Computed values

crystal	space group	case	functional	remark	formation energy [eV/atom]
Ba₂NaO₆I	Fm3̄m, #225	-	rSCAN	-	-2.10
MnPtGa2	P4/mmm	-	MACE-MPA-0 (machine-learned potential)	not the ground state	-0.34
intermetallic Ni₂Co₃	I4/mmm, #139	-	PBEsol	-	0.00
lanthanum ruthenium lead silicide (LaRuPbSi)	P2₁/m, #11	-	vdW-DF3-opt1	-	-0.65
TiHf₃C₂S₂	P3̄m1, #164	P3̄m1 chemical order, 20% hetero-pairs	PET-MAD-S 1.6 (machine-learned potential)	-	-1.51
In5GaAl2N4Sb4	Pm	-	r2SCAN	-	0.01
niobium molybdenum carbide (NbMo₂C₂)	R3̄m, #166	-	PBEsol	-	-0.32
B₃N₂As	R32, #155	-	rVV10	-	-0.51